First-principles data

Within HSE06, an As dangling bond (backed by two Ga and one As) near the interface of Al2O3 on As-terminated GaAs(001) (1.6 Å into the GaAs from interface 2, the lower As-terminated (001) face of GaAs against Al2O3, total charge 0, reaction: As-H + H′2 → As-H′ + HH′) (remark: one path at one site in one model; an end point may not be fully relaxed; the path dips below its start; the path dips below its end; not checked against measurements) is found to have a ΔE = E_final − E_initial of 0.00 eV.

a Si₂Ge≡Ge• centre near the SiO2/relaxed Si0.5Ge0.5(001) interface (1.4 Å into the Si0.5Ge0.5 from interface 1, total charge 0, reaction: Ge-Cl + H2O → Ge-OH + HCl) was studied in r2SCAN (remark: one path at one site in one model; an end point may not be fully relaxed; not checked against measurements), where its ΔE = E_final − E_initial equals 0.77 eV.